Calculated properties

Compound, System, Theory, Remark, Result
CHCCC adsorbed on Mo(110), -, rev-vdW-DF2, -, shortest C–Mo bond length between adsorbate and surface 2.05 angstrom; longest intra-adsorbate C-C bond length 1.43 angstrom; internal C-H bond length of the adsorbate 1.10 angstrom
acetylacetone (enol) adsorbed on bare β-Mo2N(001), molecularly adsorbed at 0.69 per nm², r²SCAN+rVV10, "the surface is metastable, as it has a lower form", shortest bond from adsorbate C to surface Mo 2.25 angstrom; shortest bond from adsorbate O to surface Mo 2.07 angstrom; largest change in carbon-oxygen bond length on adsorption 0.174 angstrom; maximum change in C–C bond length upon adsorption 0.102 angstrom; largest change in oxygen-hydrogen bond length on adsorption -0.025 angstrom